Simulation summary

Rb3Tl2PuO6 (C2/m); r²SCAN+U; sizes of spin moments (with spin-orbit coupling, Pu): 1.13 μB
BaAgPuTe3 (Cmcm, orthorhombic); r²SCAN+rVV10; sizes of spin moments (with spin-orbit coupling, Pu): 4.80 μB; net spin moment (with spin-orbit coupling): 4.87 μB per formula unit
Rb4PaU3S12 (Im-3m, cubic); r²SCAN+rVV10; sizes of spin moments (with spin-orbit coupling, U): 1.09 μB
Co3Ir2 (C2/m, monoclinic); r2SCAN; sizes of spin moments (with spin-orbit coupling, Co): 2.04 μB; sizes of spin moments (with spin-orbit coupling, Ir): 0.55 μB; net spin moment (with spin-orbit coupling): 6.92 μB per formula unit
Ti2VTe4 (C2/m, monoclinic); r²SCAN+rVV10; sizes of spin moments (with spin-orbit coupling, Ti): 0.73 μB; sizes of spin moments (with spin-orbit coupling, V): 2.38 μB; net spin moment (with spin-orbit coupling): 0.98 μB per formula unit
Rh2NiSb (P4/mmm, tetragonal); r2SCAN; sizes of spin moments (with spin-orbit coupling, Rh): 0.20 μB; sizes of spin moments (with spin-orbit coupling, Ni): 0.62 μB; net spin moment (with spin-orbit coupling): 0.88 μB per formula unit
Co2AuZn3 (Cmmm, orthorhombic); r2SCAN; sizes of spin moments (with spin-orbit coupling, Co): 1.65 μB; net spin moment (with spin-orbit coupling): 3.05 μB per formula unit
Rb3PaPu2S6 (C2/m, monoclinic); r²SCAN+rVV10; sizes of spin moments (with spin-orbit coupling, Pa): 0.93 μB; sizes of spin moments (with spin-orbit coupling, Pu): 4.78 μB; net spin moment (with spin-orbit coupling): 11.61 μB per formula unit
Ni5Pt6Ga (Cmmm, orthorhombic); r2SCAN; sizes of spin moments (with spin-orbit coupling, Pt): 0.29 μB; net spin moment (with spin-orbit coupling): 6.04 μB per formula unit
Tl2CrS3 (C2/c); r²SCAN+rVV10; sizes of spin moments (with spin-orbit coupling, Cr): 2.02 μB
Ni2IrInB (P4/mmm, tetragonal); r2SCAN; sizes of spin moments (with spin-orbit coupling, Ni): 0.25 μB
CrNi2Pt9 (P4/mmm, tetragonal); r2SCAN; sizes of spin moments (with spin-orbit coupling, Cr): 3.14 μB; sizes of spin moments (with spin-orbit coupling, Ni): 1.02 μB
FeRh6Pt (P-6m2); r2SCAN; sizes of spin moments (with spin-orbit coupling, Fe): 3.49 μB
ThNpS3 (Pnma, orthorhombic); r2SCAN; sizes of spin moments (with spin-orbit coupling, Np): 3.56 μB
Na2PuGeTe4 (P2/m); r²SCAN+rVV10; sizes of spin moments (with spin-orbit coupling, Pu): 4.33 μB
ZrTa2 (Fd-3m, cubic); r2SCAN; sizes of spin moments (with spin-orbit coupling, Zr): 0.16 μB; net spin moment (with spin-orbit coupling): 0.55 μB per formula unit